| crystal | system | functional | remark | free-surface segregation energy, ΔE_seg^FS, relative to substitutional solute in bulk Ru, for the lowest-energy site on either fracture surface (negative = segregation favored) [eV] |
|---|---|---|---|---|
| Hf impurity at the (101̄2) symmetric tilt boundary with [12̄10] tilt axis in hexagonal close-packed Ru | solute coverage of one atom per 0.69 nm² | r2SCAN | not checked against measurements | -1.12 |